Calculated properties

* Ba4MgSbO8 in Cmmm: r2SCAN crystallographic density Dx 6.09 g/cm³
* Ca2S in R-3m: r2SCAN+rVV10 Vzz(S) 0.67 ×10²¹ V/m², electric field gradient asymmetry η at the sulfur nucleus 0.00, magnitude of the S quadrupole coupling constant 1.12 MHz, highest ν_NQR(S) 0.562 MHz
* Y₃Zn₂Al in P3̄m1, no. 164: r2SCAN incompressibility 66 GPa
* ordered Bi₂Te₁.₅S₁.₅ in R3m, no. 160: r2SCAN+rVV10 CBM effective mass 0.37 m_0